Calculated properties

rev-vdW-DF2 gives Co/Si-terminated CoSi2(110) with adsorbed SiH3Cl (remark: some starts fell apart, so it may be short-lived) a shortest bond from adsorbate Cl to surface Co of 2.54 Å, a Si-H bond length within the adsorbate of 1.49 Å and a Si-Cl bond length within the adsorbate of 2.10 Å.